First-principles data

Formula  Space group  System  Method  Substitution energy [eV]
Bi2Te3-type In2Te3  -  Al-for-In substitution (Al_In), substitution level 1/14  rVV10  -0.12
In5PdCa  P4/mmm  Mg-for-In substitution (Mg_In) (11-fold site), substitution level 1/20  DFT (r2SCAN)  -0.10